| Formula | System | Functional | Remark | Lower limit of the base-10 logarithm of the rate of uptake on Cu(111) relative to that on hydroxylated Si3N4 at 150 °C | Upper end of the estimated range of log10 of the Cu(111) versus hydroxylated Si3N4 uptake-rate ratio at 150 °C |
|---|---|---|---|---|---|
| clean Cu(111) versus β-Si3N4(0001) with surface densities of 6.0 nm⁻² OH and 6.0 nm⁻² NH | initial uptake of HfI4 with no inhibitor, precursor at 10 Pa | transition-state theory on optB88-vdW//r2SCAN+rVV10 (no better than guessing on published processes) | r2SCAN+rVV10 missed its lab check on sticking probabilities; first steps on ideal surfaces, not a film's selectivity; the limits are for a further step that takes 1 s or no time; the slab has a lower form; this approach missed its lab check on selectivity; uptake on Cu(111) may be too high; uptake on hydroxylated Si3N4 may be too low | 0.0 | 4.2 |